Computed values

## CaTiIrAl [P4/nmm]
GGA-PBEsol results
lowest zone-centre optic mode frequency (negative when imaginary): 16.00 1/cm